Calculated properties

Compound; Case; Method; Bader charge of the reacting Cu atom at the transition state [e]; Bader charge of the reacting C atom at the transition state [e]; Bader charge of the reacting H atom at the transition state [e]
Cu (111), bare; "reaction Hf(OiPr)4 → C12H27HfO4* + H* (by C-H scission; Hf(OiPr)4 = tetraisopropoxohafnium) at a full inhibitor layer of aniline (bound by aniline → C6H6N* + ½ H2; 5.4 per nm²), less one molecule per cell,, simulation cell cross-section 1.48 nm²"; r²SCAN+rVV10; 0.19; -0.20; -0.15